Calculated properties

## SrCaFe2O5 [C2]
r2SCAN+U results
calculated minimum direct band gap: 2.28 eV